Calculated properties

Task: estimate the r2SCAN + one-dimensional multiphonon theory with HSE06 coupling result for the N_O defect in HfSiO₄ (space group I4₁/amd) (net spin 1 μB at charge 0 and 0 μB at charge -1) (remark: from an extrapolated curve; other routes probably dominate; near or past the s-wave limit, so it only shows fast capture; such values missed their lab check badly, and real capture can be far faster).
Answer: direct multiphonon hole capture cross-section at room temperature, charge state -1 2e-14 cm²

Task: estimate the DFT-r2SCAN result for an O atom (bonded to 4 Zn; 2.70 Å from the defect) at interstitial H (charge -1; as H on metal; nearest metals Zn at 1.7 Å, Ga at 1.8 Å, Zn at 2.2 Å, Zn at 3.0 Å and Zn at 3.1 Å) in amorphous gallium-zinc oxide (1:5 Ga:Zn) (remark: not checked against measurements; a learned potential made the glass; usually not the lowest form at this charge; without the cell's charged background, about 0.2 eV higher per unit of positive charge; with the core hole its sign may differ).
Answer: O 1s binding energy shift in the initial-state approximation, relative to the O mean in the pristine film -0.12 eV and initial-state contribution to the O 1s binding energy shift, referenced to the same atom with no defect present -0.10 eV